Simulation summary

Within HSE06, a Si dangling bond (backed by two Si and one Ge, a centre of the Pb family) with added H near the interface of SiO2 on Si0.5Ge0.5(001) with the in-plane lattice parameter of the Si0.5Ge0.5 fixed to that of Si (0.9 angstroms inside the Si0.5Ge0.5 from interface 1) (remark: one site in one model; a lower structure may be missing; this method missed its lab check) is found to have a H binding energy (positive if bound) relative to interstitial H 8.4 Å into Si0.5Ge0.5, Fermi level at the Si0.5Ge0.5 VBM of 2.48 eV, a binding energy of H (positive for bound) referenced to the H interstitial 8.4 Å deep in Si0.5Ge0.5, EF at midgap of Si0.5Ge0.5 of 2.52 eV and a binding energy (bound if positive) versus interstitial H at a depth of 8.4 Å in Si0.5Ge0.5, Fermi energy at the CBM of Si0.5Ge0.5 of 1.78 eV.